MnFePdNi [Pmmm] by WC => density of electronic states g(E) within roughly 0.4 eV on either side of the Fermi level 0.829 states/eV per atom, maximum local spin moment 3.341 μ_B
NbCr5Mo6 [Immm] by r²SCAN => density of electronic states g(E) within roughly 0.4 eV on either side of the Fermi level 0.585 states/eV per atom
LaPdMnGe2 [I-4m2], spins parallel by WC => density of electronic states g(E) within roughly 0.4 eV on either side of the Fermi level 0.555 states/eV per atom, degree of spin polarisation around EF -2.95 %, maximum local spin moment 3.277 μ_B
Sc6GeTe3Se2 [C2/m] by HISS => density of electronic states g(E) within roughly 0.4 eV on either side of the Fermi level 0.379 states/eV per atom
Y2Ni8SiGe [Immm], +2% biaxial strain in the (001) plane by SCAN+rVV10 => density of electronic states g(E) within roughly 0.4 eV on either side of the Fermi level 0.634 states/eV per atom
SnHg5S3TeSe2 [Cm] by WC => density of electronic states g(E) within roughly 0.4 eV on either side of the Fermi level 0.193 states/eV per atom
Ti7W5 [Cmmm], +3% biaxial strain in the (001) plane by PBEsol => density of electronic states g(E) within roughly 0.4 eV on either side of the Fermi level 1.423 states/eV per atom, strain-induced change in total energy 20.41 meV/atom, avg. in-plane stress (+ = tension) 6.819 GPa
Ir5Co7 [P3m1] by TM (remark: not the ground state) => density of electronic states g(E) within roughly 0.4 eV on either side of the Fermi level 1.110 states/eV per atom, degree of spin polarisation around EF -11.32 %, maximum local spin moment 1.810 μ_B
VAu6Ni [P4/mmm] by WC => density of electronic states g(E) within roughly 0.4 eV on either side of the Fermi level 1.027 states/eV per atom, maximum local spin moment 2.591 μ_B
Pt2Ag [Cmcm] by PBEsol (remark: doubtful: it relaxed to a cell whose proportions differ from the given one's by over 8%) => density of electronic states g(E) within roughly 0.4 eV on either side of the Fermi level 1.047 states/eV per atom, energy relative to the ordered I4/mmm structure 16.94 meV/atom
Ni8Li3ZnGe4 [I4/mmm] by HSE06 => density of electronic states g(E) within roughly 0.4 eV on either side of the Fermi level 0.308 states/eV per atom
Zr4Mo4SiGe3 [Pm] by r²SCAN => density of electronic states g(E) within roughly 0.4 eV on either side of the Fermi level 0.439 states/eV per atom, VRH shear modulus G 99.04 GPa, aggregate Young's modulus Y (VRH) 251.2 GPa, Poisson's ratio from the Hill-averaged bulk and shear moduli 0.268, vL (polycrystal) 6.269 km/s, vt (polycrystal) 3.529 km/s